First-principles data

At the r²SCAN level, an O atom (bonded to 2 In and 2 Zn; 3.93 Å from the defect) at interstitial H (charge +1; as a hydroxyl; nearest metals Zn at 2.5 Å, In at 2.6 Å, In at 2.6 Å, In at 2.7 Å and Ga at 2.9 Å) in underdense amorphous InGaZnO4 of density 5.53 g/cm³ (remark: not checked against measurements; a learned potential made the glass; without the cell's charged background, about 0.2 eV higher per unit of positive charge; with the core hole its sign may differ) shows an initial-state O 1s core-level binding energy shift relative to the O average in the defect-free film of 0.39 eV and an initial-state ΔBE(O 1s) vs. the same atom without the defect of 0.06 eV.